Simulation summary

Compound & Space group & Method & Result & observed \\
\hline
ErLu2N3 & P-3m1, No. 164 & r2SCAN shifted to the HSE06 gap & long-wavelength index of refraction 3.00; optical dielectric constant 9.00; index of refraction n for 589 nm light 3.17; long-wavelength birefringence 0.002; birefringence value (Δn) at λ = 589 nm 0.000; direct absorption onset at α = 1 μm⁻¹ 1.54 eV & - \\
Y2Zr8O19 & P-4m2 & r2SCAN shifted to the HSE06 gap & long-wavelength index of refraction 2.15; optical dielectric constant 4.61; index of refraction n for 589 nm light 2.19; long-wavelength birefringence 0.047; birefringence value (Δn) at λ = 589 nm 0.052; reciprocal dispersive power 36 & Zr0.8Y0.2O1.9 (alloy, Fm-3m): refractive index 1.93 (film, visible range, approximate, packing density about 0.90, transmittance and reflectance fit) \\
NaCu2HfCl8 & P-1, No. 2 & r2SCAN+rVV10 shifted to the HSE06 gap & long-wavelength index of refraction 2.10; optical dielectric constant 4.41; index of refraction n for 589 nm light 1.77; long-wavelength birefringence 0.656; birefringence value (Δn) at λ = 589 nm 0.225; direct absorption onset at α = 1 μm⁻¹ 1.02 eV & - \\
Cd3In2Se3S3 & R3, No. 146 & r2SCAN+rVV10 shifted to the HSE06 gap & long-wavelength index of refraction 2.39; optical dielectric constant 5.72; index of refraction n for 589 nm light 2.65; long-wavelength birefringence 0.038; birefringence value (Δn) at λ = 589 nm 0.164; direct absorption onset at α = 1 μm⁻¹ 1.91 eV & - \\